palladium silicide (P-62m), site-exchange disorder, degree of long-range order η = 0.76, 1 for perfect order, 0 for a random alloy, no lattice vibrations, isotropic average
functional: PBEsol + Kubo-Greenwood
remark: not checked against measurements; part may come from the host's own distortion; the lattice partly rebuilt itself on relaxing; a cell changed shape, which a film might not allow; not fully relaxed
residual resistivity: 137 μΩ cm

molybdenum phosphide (P-6m2), suspended 0.81 nm diameter [10-10]-oriented nanowire, periodic Mo10P10 cell of 20 atoms, current parallel to the wire, at 300 K
functional: PBEsol on rescaled r2SCAN geometries
remark: not checked against measurements; partly reconstructed from the ideal cut
ballistic conductance (Fermi level shifted by -0.2 eV): 1.89 G₀
ballistic conductance (Fermi level shifted by -0.1 eV): 1.39 G₀
ballistic conductance (Fermi level shifted by +0.1 eV): 0.949 G₀
ballistic conductance (Fermi level shifted by +0.2 eV): 1.48 G₀

low-density amorphous InGaZnO4 (5.53 g/cm³), O atom (bonded to 2 Ga and 1 Zn; 3.68 Å from the defect) at interstitial H (charge +1; as a hydroxyl; nearest metals Ga at 2.4 Å, Ga at 2.5 Å, In at 2.7 Å, Ga at 2.8 Å and In at 3.5 Å)
functional: HSE06 on r2SCAN geometries
remark: such values missed their lab check; a learned potential made the glass
quadrupole coupling C_Q of ¹⁷O: 5.17 MHz

dissociation of WCl5(C2H4) into WCl4(C2H4) and Cl in the gas phase
functional: r2SCAN-D4//ωB97X-D3(BJ)
remark: not checked against measurements; a ground state's spin is unsure
bond dissociation energy at 0 K: 2.57 eV

OH-terminated α-Al2O3(0001) with 15.3 bridging OH nm⁻², band of the bend of OH bonded to two Al (the 3rd highest in wavenumber of 5 such; 4 modes per cell) at the reacting site after the step O-H* + MoCl5 → O-MoCl4* + HCl, cell area 1.4 nm²
functional: rev-vdW-DF2
remark: not checked against measurements; the product may have lower forms
infrared intensity (per cell, field normal to the surface): 70 km/mol

WO2 adsorbed on W(110)
functional: detailed balance with unit sticking on RPBE//rev-vdW-DF2
remark: the same calculation in rev-vdW-DF2 missed its lab check on binding energies
log10 of the desorption rate constant in s⁻¹ (200 °C): -38.1
log10 of the desorption rate constant in s⁻¹ (300 °C): -28.4
log10 of the desorption rate constant in s⁻¹ (400 °C): -21.6

MoSi2 (I4/mmm), Fe on Mo's site
functional: r2SCAN + defect scattering theory
remark: not checked against measurements; only the initial slope, as a whole at.% may add far less; the functionals differ widely
residual resistivity in the dilute limit (averaged over directions): 42.4 μΩ cm per at.%
residual resistivity in the dilute limit (along a): 57.0 μΩ cm per at.%
residual resistivity in the dilute limit (along c): 13.4 μΩ cm per at.%

monoclinic hafnium oxide (P2_1/c), pair made of a F atom occupying an O lattice site and H in an interstitial position (F_{O}–H_{i}), charge 0, at a 3-fold site of O, C1 symmetry, local vibrational mode: the 2nd highest of 3
functional: HSE06 at r2SCAN's lattice
harmonic wavenumber: 1376 cm-1

amorphous SiO2 with 4.1 OH per nm², MoCl5 adsorbed on a full inhibitor layer of butanoic acid (bound by nPrCOOH + OH* → C4H7O2* + H2O; 3.4 per nm²), less one molecule per cell,, 1.45 nm² cell, gas at 10 Pa
functional: transition-state theory on HSE06-D3(BJ)//r2SCAN+rVV10
remark: not checked against measurements; one patch of a glass that a learned potential made; the slab has a lower form; with estimated vibrations
log10 of the equilibrium fractional coverage by the intact molecule, ignoring reactions (400 °C): -5.1

oxygen vacancy in amorphous indium–gallium–zinc oxide (In:Ga:Zn atomic ratio 2:1:3), independent structural model 2 with 162 atoms
functional: HISS
remark: a learned potential made the glass; not checked against measurements; corrected for the glass's own relaxation
long-range migration barrier from the deepest site (charge +2): 1.03 eV

surface reaction MoO2Br2(ads) + Al(ads) → MoO2Br(ads) + AlBr(ads) on Mo(321)
functional: RPBE//rev-vdW-DF2
remark: this method puts whole depositions too far uphill
reaction energy (each species adsorbed separately): -0.23 eV

the aqueous cleavage of the Hf-O bond of Hf(OH)3-OHf(OH)3 (a cluster model of HfO2) by acid hydrolysis with H3O⁺, 3 further explicit waters, etchant at 1 mol/L, hydrolysis
functional: PBE0-D3(BJ)/SMD//B3LYP-D4
remark: this method missed its lab check; the metal has fewer neighbors than in many solids, so may react far more easily than its film; the metal may hold too few waters; ωB97M-V's barriers on metals are below measured ones; forms with a further bridge, which can be much lower, were left out
Gibbs energy barrier at 25 °C (largest rise from the reactants or any minimum reached first): 60.2 kJ/mol
log10 of the Eyring rate per bond in s⁻¹ (25 °C, 1 mol/L of etchant): 2.3

interstitially incorporated N2 molecule in amorphous gallium-zinc oxide (Ga:Zn molar ratio of 5:1), next to a void, where at charge 0 it settles as molecular N2, both N atoms lacking metal bonds, Fermi level at the bottom of the conduction band, N2 gas as the reference state
functional: r2SCAN
remark: a learned potential made the glass; not checked against measurements; without dispersion; one site in one model
formation energy (charge 0): 0.76 eV

a-In–Ga–Zn–O with cation ratio In:Ga:Zn = 1:1:2, Zn atom (bonded to 4 O; 2.85 Å from the defect) at interstitial H (charge +1; as a hydroxyl; nearest metals Ga at 2.3 Å, Zn at 2.4 Å, Ga at 2.7 Å, Zn at 2.9 Å and Ga at 3.6 Å)
functional: LAK on r2SCAN geometries
remark: such values missed their lab check; a learned potential made the glass
quadrupole coupling C_Q of ⁶⁷Zn: 24.3 MHz

HN(CH3)2* ⟶ N(CH3)2* + H* at the Si-terminated (011) facet of PtSi (lattice constants b < a < c)
functional: optB88-vdW//rev-vdW-DF2
remark: the same calculation in rev-vdW-DF2 missed its lab check
activation barrier from the adsorbed reactant: 0.92 eV
energy of the transition state relative to the gas-phase reactant: -0.77 eV

hydrogenated amorphous silicon carbonitride (SiCN:H) with 21% H (modelled as Si46N32C26H28), one Ar atom, at one cell's lowest site, centred 2.35 Å from the nearest atom of the undisturbed glass, closest contact Ar to H 2.39 Å
functional: PBE0-D3(BJ) on r2SCAN+rVV10 geometries
remark: not checked against measurements; the glass is a bond-switching model
solution energy (from the free gas, negative if bound): -0.24 eV

the reaction RhCl(PF3)2* → RhCl(PF3)* + PF3* on Rh(111)
functional: optB88-vdW//rev-vdW-DF2
remark: the same calculation in rev-vdW-DF2 missed its lab check; it probably has a faster way to split
activation barrier from the adsorbed reactant: 0.13 eV
energy of the transition state relative to the gas-phase reactant: -3.27 eV

a-In–Ga–Zn–O with cation ratio In:Ga:Zn = 10:1:1, O atom (bonded to 4 In at 2.14 to 2.34 Å), defect-free, melt-quenched sample 1
functional: HSE06 on r2SCAN geometries
remark: such values missed their lab check; a learned potential made the glass
quadrupole coupling C_Q of ¹⁷O: 1.09 MHz

product-side complex on the gas-phase pathway from WCl5 + Si(NH2)4 to W(NH2)Cl4 + SiCl(NH2)3, doublet; second reactant: a molecular model of an amino group; surface modeled: silicon nitride
functional: PBE0-D3(BJ)//ωB97X-D3(BJ)
remark: not checked against measurements; strong spin-orbit coupling is left out
enthalpy at 298 K relative to the separated reactants: -146.1 kJ/mol

R-stacked bilayer of trigonal prismatic WSe2 with the top-layer anions directly above the bottom-layer metal atoms, under +2% biaxial strain, stacking listed bottom to top, anions in uppercase
functional: HSE06 on r2SCAN+rVV10 geometries
remark: not checked against measurements
calculated band gap: 1.44 eV

silicon at the Σ5 (310)[001] symmetric tilt grain boundary in fcc copper, solute replacing Cu at 2.7 Å from the GB plane, coverage of 1 atom per 0.81 nm²
functional: r2SCAN
remark: this method missed its lab check
segregation energy from a substitutional site in bulk Cu (negative if bound): -0.06 eV

reaction [Ce(H3SiO4)(H2O)7]²⁺ ⇌ [Ce(H3SiO4)(OH)(H2O)6]⁺ + H⁺ in aqueous solution, ligand, in any protonation state: silicate
functional: ωB97M-V/SMD//B3LYP-D4 with no outer waters and a literature proton hydration energy
remark: this method missed its lab check; the method's mean absolute error on like measurements is 4.1 log units
pKa at 25 °C: 9.0
standard Gibbs energy of reaction at 25 °C: 51.6 kJ/mol

regular Si-Si bond near the nitrided SiO2/Si(001) interface, 1.2 Å into the Si from interface 1, at a site bonded to 1 N + 3 Si, Fermi level at the VBM of Si
functional: HISS
remark: one site in one model; not checked against measurements
formation energy from the neutral site as built (charge 0): 0.00 eV

gas-phase oxidative addition Ir(C2H4)Cp + H2 → IrH2(C2H4)Cp
functional: ωB97X-D3(BJ)
reaction entropy at 298 K and 1 bar: -126.0 J/(mol K)
zero-point contribution to the reaction enthalpy: 24.8 kJ/mol